compound, symmetry, system, theory, remark, result
Y2GeMoO8, I-4, -, BEEF-vdW, -, ΔH_f -2.74 eV/atom
Sr2Pd4In3Ga, P-4m2, "substitutional calcium on the strontium site (Ca_Sr), 1 in 8", hybrid DFT (HSE06), doubtful: it includes the strain energy of another functional's geometry, substitution energy 0.14 eV
La2NiGa6, Fm-3m, -, OFR2, -, DOS within ~0.2 eV of E_F 0.322 states/eV per atom
Zr2O, P-3m1, "(11-20) surface, 4.9 Å film", SevenNet-l3i5 (machine-learned potential), -, surface energy σ 0.94 J m-2
IrB(001) surface, Pnma, 8.1 Å film, DFT-PBEsol, -, work function Φ 5.08 eV
WMo2STe5, Cm, -, rev-vdW-DF2, -, ΔH_f -0.31 eV/atom
SnSiO4, P6_3, -, DFT-PBEsol, -, harmonic mean of the directional hole effective masses 2.969 m_0
MgPdGa(100) surface, Pnma, 5.8 Å film, DFT (r2SCAN), -, DOS within ~0.2 eV of E_F 0.451 states/eV per atom
InGa6Sb7, P1, "neutral Sb vacancy (site 3 of 7), 28-atom cell, from the pure elements", DFT (LDA), doubtful: it includes the strain energy of another functional's geometry, formation energy E_f 3.07 eV
Ca5CoO6, C2/m, "N substituting for O (site 2 of 2), 1 in 18", hybrid DFT (HSE06), -, calculated widest band gap in the vicinity of the Fermi level 3.160 eV; calculated gap between the highest occupied and lowest unoccupied levels 3.160 eV; total magnetization of the cell 10 Bohr magnetons; maximum atom-resolved spin moment 2.759 Bohr magnetons
Ti8Ta, I4/mmm, -, DFT (r2SCAN), -, DOS within ~0.2 eV of E_F 1.492 states/eV per atom
AlAsO4(100) surface, Cmmm, 6.0 Å film, DFT (r2SCAN), -, average nearest-neighbour interatomic distance 1.752 Å; film thickness measured between the outermost atomic centers 5.747 Å; smallest interatomic separation 1.688 Å
Mn13Fe3, Amm2, "substitutional nickel on the iron site (Ni_Fe) (next to 2 Fe and 10 Mn), 1 in 6", DFT (r2SCAN), doubtful, DOS within ~0.4 eV of E_F 0.738 states/eV per atom; spin polarization near the Fermi level -17.59 %; total magnetization of the cell 27.7 Bohr magnetons; maximum atom-resolved spin moment 3.928 Bohr magnetons
Ag2Cu2In(10-11) surface, R-3m, 5.0 Å film, DFT-PBEsol, doubtful, work function Φ 4.26 eV
Zr3TiVGe3, P-31m, "Sb substituting for Ge, 1 in 12", r2SCAN+SOC, doubtful: it includes the strain energy of another functional's geometry, substitution energy 0.60 eV
PdAgF4, P21/c, "neutral Pd-on-Ag antisite, 24-atom cell", hybrid DFT (HSE06), -, DOS within ~0.4 eV of E_F 0.176 states/eV per atom
Y2ScZr3N6, C2/m, -, BEEF-vdW, -, DOS within ~0.4 eV of E_F 0.260 states/eV per atom
K2TlVSe4(001) surface, I-42m, 19.1 Å film, BEEF-vdW, -, ionization potential (IP) 5.56 eV
AgC6F5, Cmcm, "substitutional boron on the carbon site (B_C) (site 1 of 4), 4.17% B", ωB97X, doubtful, calculated widest band gap in the vicinity of the Fermi level 6.027 eV
Sr2CoReO6, P2_1/c, "substitutional chlorine on the oxygen site (Cl_O) (site 1 of 3), 1 in 24", DFT (r2SCAN), not the ground state; doubtful, a-axis lattice constant 5.578 Å; b 5.544 Å; c 9.909 Å; avg. dopant–NN distance (2 neighbors) 2.357 Å; relative change in volume per atom 3.661 %
CaAgCuSi2, I-4m2, -, hybrid DFT (HSE06), -, calculated band-gap energy 0.00 eV
LaPt4Zn, F-43m, "neutral lanthanum vacancy (V_La), 24-atom cell", DFT-PBEsol, -, DOS within ~0.4 eV of E_F 0.643 states/eV per atom
SrScPt2In, I-4m2, "neutral platinum vacancy (V_Pt), 25-atom cell, from the pure elements", PET-OMAD-S (machine-learned potential), -, formation energy E_f 2.37 eV
Pr2NBi, P4/nmm, -, hybrid DFT (HSE06), -, calculated band-gap energy 0.00 eV